Computed values

## In-La codoped zincblende AlN with 8.33% and 8.33% of the cations replaced, respectively, σ = 0, single SQS configuration, Al40In4La4N48
r2SCAN results
remark: not checked against measurements
a-axis lattice constant: 4.519 angstrom

## indium gallium oxide (amorphous, 3 In per 1 Ga), O atom (bonded to 3 In and 1 Ga; 3.54 Å from the defect) at interstitial H (charge -1; as a hydroxyl; nearest metals In at 2.5 Å, In at 2.5 Å, In at 2.8 Å, In at 3.0 Å and In at 3.3 Å)
r2SCAN results
remark: not checked against measurements; a learned potential made the glass; it may ionize in a larger cell; metals trap two of the electrons, and in HSE06 such forms are almost never as stable as charge +1; includes a lasting rearrangement of the glass; without the cell's charged background, about 0.2 eV higher per unit of positive charge; with the core hole its sign may differ
initial-state chemical shift of the O 1s binding energy from its mean in the defect-free film: 0.89 eV
initial-state ΔBE(O 1s) vs. the same atom without the defect: 0.34 eV

## non-crystalline In–Ga–Zn oxide with [In]:[Ga]:[Zn] = 3:2:1, O atom (bonded to 1 In and 2 Ga; 2.57 Å from the defect) at interstitial H (charge -1; as H on metal; nearest metals Ga at 1.7 Å, Zn at 1.7 Å, Ga at 2.4 Å, In at 2.9 Å and In at 2.9 Å)
r2SCAN results
remark: such values missed their lab check; a learned potential made the glass; usually not the lowest form at this charge
nuclear quadrupole coupling constant C_Q of ¹⁷O: 4.12 MHz
asymmetry η_Q of the quadrupole coupling tensor: 0.66

## Mo3Si(110) surface reaction CH3C(CH2)(CH3)N* → CH3C(CH2)CH3* + N* (Si-terminated slab, 14.8 at./nm² of preadsorbed Si), slab area 1.35 × 10⁻¹⁴ cm² per cell
harmonic transition-state theory on optB88-vdW//rev-vdW-DF2 results
remark: the same calculation in rev-vdW-DF2 missed its lab check on clean surfaces' barriers; the surface itself rearranges; the layer rearranges into a higher form than its reference, and a lower one may exist; an adsorbed state may be short-lived; the layer rearranges into a lower form than its reference; the layer has a lower arrangement that the search missed; the barrier may be too low, as DFT didn't follow the whole path
log10 of the reverse rate constant in s⁻¹ at 300 °C, per site at unit coverages: 2.8

## gaseous GeF4(NH3), name: amminetetrafluorogermanium
binary-encounter-Bethe (BEB) theory on G0W0 levels//ωB97X-D3(BJ) results
remark: not checked against measurements
k_iz (Maxwellian, T_e = 2 eV): 3.2e-17 m³/s
k_iz (Maxwellian, T_e = 3 eV): 5.3e-16 m³/s
k_iz (Maxwellian, T_e = 5 eV): 5.9e-15 m³/s
k_iz (Maxwellian, T_e = 10 eV): 4.5e-14 m³/s

## non-crystalline In–Ga–Zn oxide with [In]:[Ga]:[Zn] = 1:1:2, Ga atom (neighbours O at 1.86, 1.86, 1.86 and 1.97 Å; nearest metal Ga at 2.83 Å; 3.33 Å from the defect) at an O vacancy (charge +2; the missing O was bonded to 1 Ga and 3 Zn; nearest metals Zn at 1.7 Å, Zn at 2.4 Å, Ga at 2.4 Å, Zn at 3.0 Å and Ga at 3.3 Å)
LAK on r2SCAN geometries results
remark: such values missed their lab check; a learned potential made the glass; includes a lasting rearrangement of the glass
quadrupole interaction constant C_Q of the ⁷¹Ga nucleus: 37.6 MHz
asymmetry η_Q of the quadrupole coupling tensor: 0.40

## amorphous Ga2O3, O atom (bonded to 3 Ga; 3.32 Å from the defect) at an O vacancy (charge +2; the missing O was bonded to 3 Ga; nearest metals Ga at 1.7 Å, Ga at 2.0 Å, Ga at 2.8 Å, Ga at 3.3 Å and Ga at 3.3 Å)
r2SCAN results
remark: not checked against measurements; a learned potential made the glass; includes a lasting rearrangement of the glass; without the cell's charged background, about 0.2 eV higher per unit of positive charge; with the core hole its sign may differ
initial-state chemical shift of the O 1s binding energy from its mean in the defect-free film: 0.42 eV
initial-state ΔBE(O 1s) vs. the same atom without the defect: -0.08 eV

## non-crystalline In–Ga–Zn oxide with [In]:[Ga]:[Zn] = 2:1:1, In atom (neighbours O at 2.06, 2.09, 2.14, 2.16 and 2.40 Å; nearest metal Zn at 3.26 Å; 3.02 Å from the defect) at interstitial H (charge +1; as a hydroxyl; nearest metals Zn at 2.6 Å, In at 2.7 Å, In at 3.0 Å, In at 3.0 Å and In at 3.0 Å)
r2SCAN results
remark: such values missed their lab check, which had only other elements; a learned potential made the glass; includes a lasting rearrangement of the glass
quadrupole coupling constant C_Q of ¹¹⁵In: 169 MHz
asymmetry η_Q of the quadrupole coupling tensor: 0.35